DFT results

1. LiHfSnS4 (space group Imma): r²SCAN avg. Bader charge (Li) 0.90 e, avg. Bader charge (Hf) 2.24 e, avg. Bader charge (Sn) 1.44 e, avg. Bader charge (S) -1.14 e
2. YSe2 (space group P21/c): r²SCAN avg. Bader charge (Y) 1.96 e, avg. Bader charge (Se) -0.98 e
3. GeSi (space group P-6m2): r²SCAN avg. Bader charge (Ge) -0.27 e, avg. Bader charge (Si) 0.27 e
4. LuCuW2O8 (space group P2/c, #13): r²SCAN avg. Bader charge (Lu) 2.30 e, avg. Bader charge (Cu) 0.96 e, avg. Bader charge (W) 3.05 e, avg. Bader charge (O) -1.17 e
5. KEu(SO4)2 (space group P-1, #2): r²SCAN avg. Bader charge (K) 0.91 e, avg. Bader charge (Eu) 2.26 e, avg. Bader charge (S) 4.10 e, avg. Bader charge (O) -1.42 e
6. C7H12ClNO6 (space group P-1, #2): r²SCAN+rVV10 avg. Bader charge (C) 0.45 e, avg. Bader charge (H) 0.51 e, avg. Bader charge (O) -1.23 e, avg. Bader charge (N) -1.20 e, avg. Bader charge (Cl) -0.74 e
7. Li3AgSe2 (space group Ibam, #72): r²SCAN avg. Bader charge (Li) 0.89 e, avg. Bader charge (Ag) 0.15 e, avg. Bader charge (Se) -1.40 e
8. Y2TaPt4Ga3 (space group P-4m2, #115): r²SCAN avg. Bader charge (Y) 1.82 e, avg. Bader charge (Ta) 1.33 e, avg. Bader charge (Pt) -1.48 e, avg. Bader charge (Ga) 0.32 e